{"compound": "ordered Ta0.5Nb0.5N", "space_group": "#174", "system": "-3% biaxial strain parallel to (0001)", "method": "PBEsol", "volume [Å³/atom]": 11}